First-principles data

According to scalar-relativistic ωB97M-V, the isolated neutral N–I diatomic system (lowest electronic state found, relative to the separate atoms) (remark: not checked against measurements) has an interaction energy (1.8 Å apart) of -1.608 eV and an interaction energy (2 Å apart) of -1.878 eV. At the scalar-relativistic r2SCAN level, the isolated neutral Cs–Ta diatomic system (lowest electronic state found, positive if the Ta end is positive) shows a dipole moment (2.6 Å apart) of -6.50 D and a dipole moment (2.8 Å apart) of -6.90 D. At the LAK on r2SCAN geometries level, a Zn atom (bonded to 5 O; 2.16 Å from the defect) at an O vacancy (charge +2; the missing O was bonded to 2 In and 1 Zn; nearest metals In at 2.1 Å, Zn at 2.2 Å, In at 2.6 Å, In at 3.3 Å and In at 3.4 Å) in In-Ga-Zn oxide (amorphous, 10:1:1 metal atomic ratio) (remark: such values missed their lab check; a learned potential made the glass) shows a quadrupole coupling C_Q of ⁶⁷Zn of 20.5 MHz. According to r2SCAN+rVV10, the reaction H* + H* → H2(g) (recombinative desorption) at two neighbouring rebonded atoms at a step's foot (Si-H and Ge-H) on otherwise clean Si(001)-2×1 with rebonded SB steps (4.73 nm² cell) (remark: this method missed its lab check on barriers; a structure isn't fully relaxed; the steps were kept buckled, though a level form with spins is lower in some methods) has an activation barrier of 1.85 eV and a reverse barrier (from the adsorbed products) of 0.13 eV. At the PBEsol ΔSCF on HSE06 geometries level, a Si atom (bonded to 1 O at 1.66 Å and 3 Si at 2.38 to 2.40 Å; 0.6 Å into the Si from the Si/SiO2 interface at the channel's lower face) in a stack of HfO2/SiO2 on Si(110) (remark: atoms' shifts narrowly missed their lab check; one small model of the interface; the frozen core made Si's shifts 12% too large in test molecules) shows a core-level Si 2p binding-energy shift (relative to the mean line inside the Si) of 0.79 eV, an initial-state part of the Si 2p shift (relative to the mean line inside the Si) of 0.42 eV and a final-state (screening) part of the Si 2p shift (relative to the mean line inside the Si) of 0.37 eV. At the LAK on r2SCAN geometries level, an In atom (bonded to 5 O at 2.07 to 2.36 Å) in amorphous InGaZnO4 generated with a cooling rate of 270 K/ps (defect-free, quenched sample 1) (remark: such values missed their lab check, which had only other elements; a learned potential made the glass; the sign means little, as η is near 1) shows a quadrupole coupling C_Q of ¹¹⁵In of -123 MHz. At the ωB97X-D3(BJ) level, the transition state of the gas-phase reaction HF + Si(OH)3(Si(OH)3) → SiH(OH)3 + SiF(OH)3 (singlet path; second reactant: a molecular model of an oxygen vacancy, which is an Si-Si bond; surface modeled: silica) shows a H-F distance (breaking bond) of 1.22 Å, a H-F Mayer bond order (breaking bond) of 0.35, a Si-Si distance (breaking bond) of 2.53 Å, a Si-Si Mayer bond order (breaking bond) of 0.52, a H-Si distance (forming bond) of 1.81 Å and a H-Si Mayer bond order (forming bond) of 0.36. At the r2SCAN+rVV10 level, Ti(NMe2)4 adsorbed on Ru(0001), with a full layer of H in fcc hollows (coverage 0.99 per nm², intact) (remark: at best metastable, as a reacted form is lower in r2SCAN+rVV10) shows a deformation energy of the surface of 0.01 eV, a deformation energy of the adsorbate of 0.12 eV, an interaction energy of the deformed adsorbate and surface of -1.05 eV and a nonlocal dispersion term of the adsorption energy of -0.80 eV. According to B3LYP-D4/C-PCM, the first intermediate in the aqueous cleavage of the Si-O bond of Si(OSiH3)2(CH3)-OSiH3 (a cluster model of a low-k organosilicate) by water (3 further explicit waters, in pure water, associative path; at this point: adduct) has a Si-O distance (bond to the leaving group) of 1.792 Å. At the RPBE//r2SCAN+rVV10 level, the reaction Hf* + 4 F* + 3 Hhfac(g) → Hf vacancy + HfF(hfac)3(g) + 3 HF(g) at a top Hf atom (originally bonded to 6 F) on HfF4(100) (1.52 nm² cell) (remark: r2SCAN+rVV10 missed its lab check on which materials etch) shows an overall reaction energy per atom removed of 1.63 eV. According to r2SCAN+rVV10//rev-vdW-DF2, the reaction CH3N* → CH3* + N* on Mo/N-terminated β-Mo2N(001) (remark: not checked against measurements) has a reaction energy (each species adsorbed separately) of -0.44 eV. According to r2SCAN+rVV10, a C atom (bonded to H and 2 C; C-C 1.39 Å; the higher in binding energy of 2 such) of gaseous trimethoxy(phenyl)silane (SiPh(OMe)3) (isolated molecule) has a bond length C-H of 1.08 Å.